Simulation summary

LuSb2O4Cl (P4/mmm) | SCAN+rVV10 | mh* (harmonic average over directions) 0.777 m0
Zn4MgTe3Se2 (P1) | HLE16 | mh* (harmonic average over directions) 0.480 m0
Ba2HfSe4 (I4/mmm) | r²SCAN | mh* (harmonic average over directions) 0.772 m0
rock-salt CsF, -0.8% uniaxial strain along [001] | DFT-LDA (remark: doubtful) | mh* (harmonic average over directions) 1.820 m0
NaAlS2 (C2/c) | MS2 | mh* (harmonic average over directions) 1.898 m0
InAlRbCsO4 (P2/m) | r²SCAN+D3(BJ) (remark: doubtful) | mh* (harmonic average over directions) 1.113 m0
B4AsP3 (P-43m) | MGGAC | mh* (harmonic average over directions) 0.276 m0
WMoGa2O8F2 (P-4m2) | EV93 | mh* (harmonic average over directions) 2.578 m0
Al2Ge2O7 (C2/m) | DFT-LDA | mh* (harmonic average over directions) 1.808 m0
VRbN2 (Fd-3m) | vdW-DF3-opt2 (remark: doubtful) | mh* (harmonic average over directions) 0.268 m0
CuK2RbSe2 (I4/mmm) | r²SCAN (remark: doubtful) | mh* (harmonic average over directions) 6.371 m0
InCuSiTe4 (I-4) | v2-sregTM | mh* (harmonic average over directions) 0.283 m0
LiSb3O4Cl2 (Amm2) | r²SCAN | mh* (harmonic average over directions) 0.900 m0
Mg4CdO5 (I-4m2) | mTASK (remark: doubtful) | mh* (harmonic average over directions) 1.958 m0
Ag4KCs3O4 (P1) | GGA-PBEsol (remark: doubtful) | mh* (harmonic average over directions) 0.809 m0
Mg4CsPAs2 (P4/mmm) | optPBE-vdW | mh* (harmonic average over directions) 1.073 m0 | VRH shear modulus G 20.47 GPa | Young's modulus (Voigt–Reuss–Hill average) 49.95 GPa | c11 81.09 GPa | c12 14.56 GPa